Q: What does r2SCAN on HSE06 geometries give for a carbon interstitial in baddeleyite (ZrO2) (charge -1, spin 1/2, about C1 symmetry, nucleus: Zr with 7 O at 2.13 to 2.33 Å and 1 C at 2.19 Å, 2.19 Å from the atom with the most spin) (remark: this charge is never the stable one; the isotropic part is numerically unsure by about 3 MHz; the isotropic part lacks core polarization; in a test radical the isotropic part was over 25% off the all-electron value)?
A: The isotropic ⁹¹Zr hyperfine coupling a is -7.87 MHz.